Ti2TaAl9 (Fmmm, #69), H_i^×, 36 atoms per supercell, pure elements as reference; r²SCAN; E_form: 0.21 eV